RPBE gives diffusive transport of chlorine along the Σ5[001](210) symmetric tilt GB in molybdenum (bcc) (remark: the same calculation in r2SCAN missed its lab check; may depend on the cell's width) a segregation energy referenced to the solute's lowest-energy site in bulk Mo (negative values favor segregation) of -2.36 eV.